Calculated properties

KRe2O4F7 (P2/c)
functional: r2SCAN+rVV10 and r2SCAN
strongest infrared line: 642 cm-1
strongest infrared line's intensity: 435 km/mol
total infrared intensity: 3348 km/mol
highest polar longitudinal frequency: 1070 cm-1

cubic YF$_3$ (Pm$\bar{3}$m, no. 221)
functional: r2SCAN
strongest infrared line: 429 cm-1
strongest infrared line's intensity: 1139 km/mol
total infrared intensity: 1445 km/mol
highest polar longitudinal frequency: 568 cm-1

monoclinic AgCuFeF$_6$ (C2/c, no. 15)
functional: r2SCAN+U and HSE06
strongest infrared line: 403 cm-1
strongest infrared line's intensity: 494 km/mol
total infrared intensity: 2197 km/mol
highest polar longitudinal frequency: 577 cm-1

orthorhombic Al$_5$Sb$_3$Te$_3$ (Pmm2, no. 25)
functional: r2SCAN+rVV10 and r2SCAN
strongest infrared line: 311 cm-1
strongest infrared line's intensity: 524 km/mol
total infrared intensity: 2950 km/mol
highest polar longitudinal frequency: 365 cm-1